Computed values

- Sc2MnRh3 (space group Cmmm), (010) surface plane, 19.7 Å film: optB88-vdW near-Fermi-level density of states (DOS, window half-width ≈ 0.2 eV) 0.489 states/eV per atom, spin polarization near the Fermi level 13.28 %, maximum spin magnetic moment on a single atom 3.663 μ_B
- TaRuCoAl (space group F-43m), substitutional Ga on the Al site, 1 in 8: optB88-vdW near-Fermi-level density of states (DOS, window half-width ≈ 0.4 eV) 0.596 states/eV per atom, spin polarization near the Fermi level 40.26 %, total magnetic moment per cell 7.798 μ_B, maximum spin magnetic moment on a single atom 0.814 μ_B
- RbScHgBr6 (space group P312): PET-OMAD-S (machine-learned potential) atomic volume 35.9 Å³ per atom
- CoGa2S4 (space group I-4): DFT (r2SCAN) unit-cell parameter a 5.275 Å, unit cell dimension c 10.40 Å; vs lab value: a = 5.254, c = 10.393 Å (α)
- PtNi6Zn2 (space group C2/m), (100) surface plane, 15.1 Å film: MACE-MPA-0 (machine-learned potential) surface energy σ 2.02 J/m²
- PdNi2Sn4 (space group R-3m), (10-11) surface plane, 10.6 Å film: MACE-MPA-0 (machine-learned potential) surface energy σ 0.75 J/m²
- Mn7VB8 (space group C2), close pair: r2SCAN+rVV10 (remark: doubtful: it includes the strain energy of another functional's geometry) energy change ΔE on forming the pair from isolated defects -0.278 eV
- D019 Ti3Sn, substitutional Mn on the Sn site, 16.7% Mn: DFT (PBEsol) near-Fermi-level density of states (DOS, window half-width ≈ 0.4 eV) 1.213 states/eV per atom, spin polarization near the Fermi level 3.20 %, total magnetic moment per cell 2.894 μ_B, maximum spin magnetic moment on a single atom 2.920 μ_B
- Cu3Au-type TaIr3: DFT (r2SCAN) computed energy band gap 0.00 eV
- LaCoC (space group P42/mmc), Zr substituting for La, 1 in 8: DFT (PBEsol) unit-cell parameter a 3.607 Å, unit cell dimension c 7.435 Å, mean dopant-site bond length (CN = 4) 2.400 Å, ΔV/V (per-atom volumes) -3.303 %
- CuInGa3 (space group P21/m): DFT (r2SCAN) unit-cell parameter a 6.323 Å, b lattice parameter 3.957 Å, unit cell dimension c 7.624 Å, ρ_calc 7.232 g/cm^3, average nearest-neighbor distance 2.567 Å, ∠(a, c) of the conventional cell 111.1 degrees
- Zn2Al7 (space group P-31m), substitutional Cd on the Zn site, 1 in 6: rev-vdW-DF2 (remark: doubtful: it includes the strain energy of another functional's geometry) energy of substitution 0.40 eV
- Zr4AuN3 (space group P63/mmc), S substituting for N (site 2 of 2), 1 in 18: DFT (r2SCAN) unit-cell parameter a 3.292 Å, unit cell dimension c 24.70 Å, mean dopant-site bond length (CN = 6) 2.472 Å, ΔV/V (per-atom volumes) 1.687 %
- MnBiSe2Br (space group Pnma), (010) surface plane, 8.0 Å film: DFT (r2SCAN) (remark: not the ground state) maximum spin magnetic moment on a single atom 4.510 μ_B
- TiTaV2O6 (space group R3): mBEEF near-Fermi-level density of states (DOS, window half-width ≈ 0.4 eV) 0.274 states/eV per atom, spin polarization near the Fermi level -45.20 %, maximum spin magnetic moment on a single atom 2.493 μ_B
- Si3CGe2 (space group P3m1), neutral Ge vacancy defect (site 1 of 2), 24-atom cell, from the pure elements: DFT (PBEsol) (remark: doubtful) ΔEf 1.66 eV